Calculated properties

According to r2SCAN, GaAu8 in I4/mmm has an interband ε_2 at 0.5 eV of 139, an interband ε_2 at 0.75 eV of 46, an interband ε_2 at 1 eV of 19, an interband ε_2 at 1.25 eV of 11, an interband ε_2 at 1.5 eV of 8.1 and an interband ε_2 at 2 eV of 4.9.

According to r2SCAN+rVV10 shifted to the HSE06 gap, Cs3PtO2 in Pnnm has a zero-frequency electronic refractive index of 2.05, an electronic dielectric constant of 4.19, a n at 589 nm of 1.91, a zero-frequency electronic birefringence Δn(0) of 0.065, an optical anisotropy Δn (589 nm) of 0.130 and a direct absorption onset at α = 1 μm⁻¹ of 1.65 eV.